When Heusler Au2InLu (relaxed using the r2SCAN functional) is calculated with DFT (PBEsol), the ⟨vF⟩ is 9.81 ×10⁵ m/s.

When the reaction BCl3 → BCl2* + Cl* (dissociative adsorption) on Ru(0001) surface, no adsorbates or surface termination groups (surface supercell of 1.01 nm²) is calculated with r2SCAN+rVV10 (remark: not checked against measurements), the adsorption energy of the reactant before it reacts (negative values mean binding) is -1.97 eV and the E_rxn (product vs. separated reactants) is -2.92 eV.

We ran transition-state theory on r2SCAN+rVV10 (no better than guessing on published processes) on the initial uptake of MoCl5 after the inhibitor ethanol (100 Pa; a full layer wherever it stays) on Mo(110) (bare) vs. AlN(0001) (top Al atoms: 75% NH2, 25% NH3) (under 10 Pa of precursor) (remark: this method missed its lab check on sticking probabilities; first steps on ideal surfaces, not a film's selectivity; this approach missed its lab check on selectivity; uptake on AlN may be too low; uptake on Mo(110) is rough) and found that its log10 of the uptake rate ratio of Mo(110) to AlN at 250 °C is 3.2, its log10 of the uptake rate ratio of Mo(110) to AlN at 400 °C is 3.6 and its log10 of the uptake rate ratio of Mo(110) to AlN at 550 °C is 3.8.

We ran DFT (r2SCAN) on the H-W pair (H_i–W_Hf) in monoclinic hafnium dioxide (most stable configuration of each charge state) (remark: the supercell may bias an open shell's anisotropy; not checked against measurements) and found that its lowest principal value of the force dipole tensor at defect charge q = 0 (positive when it dilates the crystal) is -4.6 eV, its second-largest principal component of the elastic dipole tensor for charge state 0 (positive if the defect expands the lattice) is -2.1 eV and its highest principal component of the elastic dipole tensor, P_max (charge state 0, positive for expansion of the host) is -0.2 eV.

When an adlayer of CH3CH(CH2)CH3 on Al/Ni-terminated NiAl(110) (0.94 nm² cell) is calculated with RPBE//rev-vdW-DF2 (remark: not checked against measurements; at best metastable in rev-vdW-DF2; a forced packing, past saturation), the ΔEf per adsorbate at 8.5 nm^-2 vs. CH4(g) and H2(g), mean is 7.97 eV.

We ran r2SCAN+rVV10 on one H2O molecule in SiO2 glass of ordinary density modelled by the bond-switching method (static structure, most stable location in one simulation box, center-to-nearest-atom distance in undisturbed glass: 2.62 Å, shortest contact: H···O 2.00 Å) (remark: the glass is a bond-switching model) and found that its highest harmonic frequency from the guest-only partial Hessian is 3800 cm^-1, its ω_harm of the guest (2nd highest mode, fixed host) is 3710 cm^-1, its 3rd largest harmonic wavenumber of the guest species with the host immobilized is 1610 cm^-1, its 4th highest harmonic eigenfrequency of the guest with the glass immobilised is 450 cm^-1, its 5th highest harmonic eigenfrequency of the guest with the glass immobilised is 430 cm^-1 and its 6th highest harmonic eigenfrequency of the guest with the glass immobilised is 340 cm^-1.

We ran HSE06 on r2SCAN geometries on an O atom (bonded to 1 In and 2 Ga; 3.26 Å from the defect) at an O vacancy holding two H (charge +2; as one H on metal and a hydroxyl; the missing O was bonded to 2 In, 1 Ga and 1 Zn; nearest metals Zn at 1.9 Å, In at 2.2 Å, Ga at 2.4 Å, In at 2.6 Å and Zn at 3.2 Å) in amorphous oxide with a metal composition of In:Ga:Zn = 2:1:2 (remark: such values missed their lab check; a learned potential made the glass) and found that its ¹⁷O quadrupole coupling C_Q (eQV_zz/h) is -3.01 MHz.

When the process ZnFI(g) + e⁻ → ZnF(g) + I⁺(g) + 2e⁻ is calculated with PBE0-D3(BJ)//ωB97X-D3(BJ) (remark: not checked against measurements), the thermochemical threshold Eth(0 K) is 13.59 eV.

We ran transition-state theory on optB88-vdW//r2SCAN+rVV10 (no better than guessing on published processes) on the initial uptake of HfCl4 after the inhibitor 2,2,6,6-tetramethyl-3,5-heptanedione (enol) (100 Pa; a layer with a one-molecule gap in each cell wherever it stays) on bare Ru(0001) versus amorphous HfO2 with 6.7 OH per nm² (precursor at 10 Pa) (remark: r2SCAN+rVV10 missed its lab check on sticking probabilities; first steps on ideal surfaces, not a film's selectivity; one patch of a glass that a learned potential made; this approach missed its lab check on selectivity; uptake on Ru(0001) is rough) and found that its log10 of the uptake rate ratio of Ru(0001) to HfO2 at 150 °C is 0.0 and its log10 of the uptake rate ratio of Ru(0001) to HfO2 at 250 °C is 0.0.

When As on Cd's site in wurtzite CdSe (P63mc) is calculated with r2SCAN+rVV10, the N_unpaired (q = +2) is 1, the N_unpaired (q = +1) is 0.0, the N_unpaired (q = 0) is 1 and the As local moment for q = +2 (PAW sphere) is 0.07 Bohr magnetons.

We ran transition-state theory on r2SCAN+rVV10 on the reaction [C6H4N3]* + HfCp(NMe2)3 → NMe2* + [C6H4N3]Hf(C5H5)(NMe2)2* (HfCp(NMe2)3 = (cyclopentadienyl)tris(dimethylamido)hafnium) at a full inhibitor layer of benzotriazole (bound by benzotriazole → C6H4N3* + ½ H2; 4.7 per nm²) on bare (111) face of copper (10 Pa gas pressure, 1.48 nm² cell) (remark: not checked against measurements; a structure isn't fully relaxed; a surface atom is drawn up, over an unknown barrier; from a constrained structure, not a true saddle; with estimated vibrations) and found that its log10 of the attempt frequency for reaction from the adsorbed state in s⁻¹ at 250 °C is 9.8 and its lg(k/s⁻¹) for the reaction starting from the adsorbed state, 250 °C is -55.1.

When the gas-phase reaction V(NtBu)(NMe2)3 → V(NtBu)(NMe2)2 + NMe2 is calculated with a collision-limit estimate on ωB97M-V//PBE0-D3(BJ) (remark: not checked against measurements; unsure, as CCSD(T) disagrees), the common logarithm of an upper bound on the high-pressure-limit rate constant in s⁻¹ at 200 °C is -8.8, the common logarithm of an upper bound on the high-pressure-limit rate constant in s⁻¹ at 300 °C is -3.7 and the common logarithm of an upper bound on the high-pressure-limit rate constant in s⁻¹ at 400 °C is -0.1.

When the reaction InMe3 → InMe2* + Me* (InMe3 = trimethylindium) at a full inhibitor layer of aniline (bound by aniline → C6H6N* + ½ H2; 2.6 per nm²) on bare Mo(110) (1.54 nm² cell) is calculated with r2SCAN+rVV10 (remark: an unconfirmed saddle), the interatomic distance between the reacting indium and carbon atoms at the transition state is 2.63 angstrom, the interatomic distance between the reacting indium and molybdenum atoms at the transition state is 4.28 angstrom and the interatomic distance between the reacting carbon and molybdenum atoms at the transition state is 2.38 angstrom.

We ran PBEsol + Boltzmann transport with a constant mean free path on β-LiPb (Pm-3m) (r2SCAN structure) (remark: the same calculation in r2SCAN missed its lab check; the lattice has imaginary phonons at 295 K in one or more functionals) and found that its ordinary low-field Hall coefficient RH at 295 K (negative for electrons) is -0.157 ×10⁻¹⁰ m³/C.

We ran B2GP-PLYP-D3(BJ)//ωB97X-D3(BJ) on the gas-phase dissociative ionization e⁻ + HfMe3 → HfMe2 + CH3⁺ + 2 e⁻ (remark: not checked against measurements; the spin-orbit correction may lower a closed shell slightly too much) and found that its thermochemical threshold Eth(0 K) is 12.82 eV.

When one Ag adatom on freestanding perfect 1H-MoS2 monolayer with the in-plane lattice expanded by 4% biaxially is calculated with rev-vdW-DF2 on r2SCAN+rVV10 geometries (remark: not checked against measurements), the through-sheet diffusion barrier from where the atom lands is 3.42 eV.

When the gas-phase dissociation SnHBr → SnBr + H is calculated with B2GP-PLYP-D3(BJ)//ωB97X-D3(BJ) (remark: not checked against measurements), the dissociation energy at 0 K is 2.40 eV.

When a surface Al atom (bonded to 3 N, and to C of the adsorbate; 0.1 Å below the adsorbate-free surface's top heavy atom) beside reacted SiMe3Cl (split into C3H9Si (on Al and N) and Cl (on Al)) on pristine AlN(10-10) (adsorbate coverage of 1.08 per nm²) is calculated with r2SCAN ΔSCF on r2SCAN+rVV10 geometries (remark: its lab check passed, but had no case like this; other products may be lower), the XPS chemical shift of Al 2p3/2 from the substrate component is 0.64 eV, the initial-state contribution to the Al 2p3/2 core-level shift relative to the substrate peak is 0.47 eV and the final-state term of ΔEB(Al 2p3/2) relative to the substrate peak is 0.17 eV.

We ran r2SCAN+rVV10 on polar orthorhombic (Pca21) HfO2 with Si on 6.25% of the cation sites ((001) film at -1% biaxial strain, one quasi-random Hf30Si2O64 cell, uniform polarization reversal with oxygen crossing the cation planes, through Pbcm) (remark: not checked against measurements) and found that its switching barrier Eb is 184.4 meV per formula unit, its energy of the switched state relative to the initial state, with the dopant sites unchanged is -1.0 meV per formula unit and its half of the polarisation reversal 2P_s along the c-axis is 79.2 μC/cm².

When O adatom on a bare Al(111) slab (0.91 adsorbates per nm²) is calculated with RPBE (remark: the same calculation in r2SCAN+rVV10 missed its lab check), the energy of adsorption, negative when adsorption is favorable is -6.95 eV and the adsorption energy E_ads, with ½ E(O2) as the adsorbate reference is -4.04 eV.

We ran r2SCAN+rVV10 on interstitial Ar (Ar_i) in alpha-tin(II) oxide and found that its dNN(Ar–O) at q = 0 is 2.73 angstrom.

When a Ga atom (bonded to 4 O; 2.88 Å from the defect) at interstitial H (charge +1; as a hydroxyl; nearest metals In at 2.3 Å, Ga at 2.4 Å, In at 2.5 Å, Ga at 2.6 Å and Ga at 2.9 Å) in amorphous InGaZnO4 is calculated with HSE06 on r2SCAN geometries (remark: such values missed their lab check; a learned potential made the glass), the gallium-71 quadrupolar coupling C_Q is -13.6 MHz.

We ran B2GP-PLYP-D3(BJ)//ωB97X-D3(BJ) on the reaction Zr(SH)(g) + e⁻ → Zr(g) + SH⁺(g) + 2e⁻ (remark: not checked against measurements; a ground state's spin is unsure; an atom's spin-orbit lowering may be too small; the neutral has a lower form) and found that its thermochemical threshold Eth(0 K) is 13.75 eV.

We ran DD-PBE0 on interstitial O in amorphous Ga-Zn oxide (Ga:Zn = 2:1) (at a site where it rests at charge 0 as a peroxide ion, with O bonded to Ga at 2.04 Å, Ga at 2.21 Å, and O bonded to Zn at 1.94 Å, Ga at 2.03 Å) (remark: a learned potential made the glass; not checked against measurements, and a related check on crystals missed; a single hole may be bound too weakly; one site in one model) and found that its acceptor level (-1/0) below Ec is 2.07 eV, its double acceptor level (-2/-1) below Ec is 2.55 eV, its acceptor level (-1/0) above Ev is 2.59 eV and its double acceptor level (-2/-1) above Ev is 2.11 eV.